Computed values

| Crystal | System | Functional | Remark | Lowest-energy charge state over the entire Si0.75Ge0.25 bandgap [e] |
|---|---|---|---|---|
| Si dangling bond (backed by two O and one Si) with added Br near the interface of SiO2 on Si0.75Ge0.25(110) strained to Si | d_int = 1.4 Å (in a-SiO2, from interface #1) | r²SCAN | one site in one model; shallow levels aren't counted; a lower structure may be missing | 0.00 |
| regular Si atom (as a self-trapping site) near the interface of HfO2/SiO2 on Si0.75Ge0.25(001) strained to Si | in a-HfO2, 0.2 Å from interface 2, the first SiO2–HfO2 interface, 4-fold O-coordinated site | HSE | one site in one model; shallow levels aren't counted | 0.00 |